Simulation summary

DFT-HSE06 gives an As-on-Si substitution (As_Si) in magnesium silicide Mg₂Si (space group Pnma) (on 1 of 16 sublattice sites) a substitution energy of -1.6 eV.
PET-OMat-S (machine-learned potential) predicts that a neutral Zr-on-Mn antisite in Na2MnZrSe4 (space group P2/m) (32-atom cell, from the pure elements) (remark: not the ground state) has a formation enthalpy of -2.1 eV.
r2SCAN+SOC gives Ti2Ta2C3 (space group P-1) a density of states within about 0.4 eV of the Fermi energy of 0.325 states/eV per atom.
r2SCAN+rVV10 predicts that the (110) surface of Ag2Cu3F8 (space group C2/m) (15.3 Å film) (remark: doubtful: the cells may differ in a second way, such as a distortion that only some of them made, so their differences needn't come from the stated change) has a calculated Eg of 0.8 eV.